r²SCAN+rVV10 run on amorphous zinc tin gallium hafnium oxide (Sn/(Zn+Sn+Ga+Hf) = 0.25, Ga/(Zn+Sn+Ga+Hf) = 0.18, Hf/(Zn+Sn+Ga+Hf) = 0.12) (remark: a learned potential made the glass) finished: density = 6.376 g/cm³, Young's modulus = 113 GPa, mean coordination of the cations = 5.00, mean bond length = 2.016 Å, formation energy = -2.02 eV/atom
r2SCAN run on Co-Ta-Zr glass (16 at.% Ta and 12 at.% Zr, balance Co) (remark: a learned potential made the glass) finished: density = 10.34 g/cm³, mean coordination = 12.4, mean bond length = 2.658 Å, formation energy = -0.000764 eV/atom